{"compound": "tetragonal La₂Mg₃Ca", "space_group": "P4/mmm, #123", "method": "GGA-PBEsol", "volume per atom [Å³/atom]": 30}
{"compound": "RbNaS", "space_group": "F-43m", "method": "r²SCAN", "lowest optical phonon frequency at Γ (imaginary shown as negative) [1/cm]": 103.7}
{"compound": "hexagonal GaBNAs", "space_group": "P6̄m2, #187", "system": "(0001) plane strained biaxially by +0.5%", "method": "r2SCAN+D3(BJ)", "energy difference ΔE with respect to the unstrained lattice [meV atom⁻¹]": 1.290, "mean biaxial stress (tension positive) [GPa]": 2.658}
{"compound": "tetragonal Sc₄Y", "space_group": "I4/mmm, #139", "method": "r²SCAN", "lowest optical phonon frequency at Γ (imaginary shown as negative) [1/cm]": 72.52}
{"compound": "Ta2MoLi", "space_group": "P4/mmm", "system": "on the lattice of Ta2MoZn", "method": "GGA-PBEsol", "bulk resistivity at room temperature [μΩ-cm]": 24}
{"compound": "orthorhombic GeSi₅C₆", "space_group": "Pmm2, #25", "system": "fixed SnSi₅C₆ cell", "method": "HSE", "calculated Eg [eV]": 2.2}
{"compound": "3C-gallium(III) phosphide", "method": "r²SCAN", "calculated Eg [eV]": 1.8, "experimental value": "band gap = 2.24 eV (300 K)"}
{"compound": "monoclinic W₂TiCN₂", "space_group": "Cm, #8", "method": "GGA-PBEsol", "formation energy from the elements [eV atom⁻¹]": -0.9}
{"compound": "orthorhombic Zn₃VNb₂Ti₆", "space_group": "Cmmm, #65", "system": "(001) plane strained biaxially by +1.2%", "method": "GGA-PBEsol", "density of electronic states g(E) within roughly 0.4 eV on either side of the Fermi level [states/eV per atom]": 1.268, "energy difference ΔE with respect to the unstrained lattice [meV atom⁻¹]": 2.374, "mean biaxial stress (tension positive) [GPa]": 1.888}
{"compound": "monoclinic CdZnCa₄As₄", "space_group": "Cm, #8", "method": "GGA-PBEsol", "calculated Eg [eV]": 0.9}
{"compound": "tetragonal Ga₄Sc₃HfSb₄", "space_group": "I4mm, #107", "method": "rSCAN", "density of electronic states g(E) within roughly 0.4 eV on either side of the Fermi level [states/eV per atom]": 0.405}
{"compound": "CsCl-type MnNi", "system": "+4.5% [111] uniaxial strain, lateral dimensions fixed", "method": "HISS", "density of electronic states g(E) within roughly 0.2 eV on either side of the Fermi level [states/eV per atom]": 0.125, "spin polarization near the Fermi level [%]": 100, "largest on-site spin moment [μ_B]": 4.177, "energy difference ΔE with respect to the unstrained lattice [meV atom⁻¹]": 20.11, "stress along the uniaxial loading direction (positive for tension) [GPa]": 11.23}